Calculated properties

[r2SCAN meta-GGA] Ag8In(110) slab (No. 139), top layer 3 Ag, then 3 Ag: work function Φ = 4.11 eV
[r2SCAN with HSE06 band edges] LaY3O6 (No. 5), antisite Y on the La sublattice (Y_{La}), under growth conditions most conducive to the defect, on the 2a site at (0, 0, 0) (remark: further charges may be stable; Its formation energy is below zero at every Fermi level, so either the crystal takes up this defect in bulk, or a competing phase that would limit it isn't listed): formation energy (charge 0, Fermi level at VBM) = -0.14 eV
[r2SCAN meta-GGA] Na2TeO3 (P21/c), (001) surface, ending in O (out of NaO2) over Te (out of TeO), O (out of TeO), NaO (out of NaO2), Na, Na, NaO2, TeO, TeO, NaO2 and Na: Δz of surface O (positive away from the slab center) = -0.25 angstrom
[r2SCAN meta-GGA] Ir2Si (No. 62), dilute limit of Ga doping (remark: it replaces Si; with a chemical potential of -1.7 eV for the replaced atom): E_sol relative to the pure solute element = -0.95 eV